1. bare Ru(0001) versus methylated amorphous SiO2 (a model of SiOCH), with 2.8 Si-CH3 and 1.4 OH per nm², initial uptake of bis(2,4-dimethylpentadienyl)ruthenium after the inhibitor aniline (100 Pa; a layer with a one-molecule gap in each cell wherever it stays), precursor at 10 Pa: transition-state theory on rev-vdW-DF2//r2SCAN+rVV10 (no better than guessing on published processes) (remark: this method missed its lab check on sticking probabilities; first steps on ideal surfaces, not a film's selectivity; one patch of a glass that a learned potential made; the slab may have a lower form; this approach missed its lab check on selectivity; uptake on Ru(0001) may be too high; uptake on SiOCH is rough) log10 of the uptake rate on Ru(0001) over that on SiOCH (150 °C) 11.5, log10 of the uptake rate on Ru(0001) over that on SiOCH (250 °C) 10.2, log10 of the uptake rate on Ru(0001) over that on SiOCH (350 °C) 9.3